DFT results

interstitial O near the interface of Al2O3 on cation-terminated In0.5Ga0.5As(001), 5.8 Å into the amorphous Al2O3 from interface 1, the upper cation-terminated (001) face of In0.5Ga0.5As against Al2O3, bonded to 2 Al + 1 O at charge 0, bonded to 3 Al at charge -2; HISS (remark: one site in one model; one charge is only metastable; includes a wider rearrangement of the stack; not converged with the cell's size; the same calculation in HSE06 missed its lab check); ε(0/-2) − E_VBM, In0.5Ga0.5As: -0.75 eV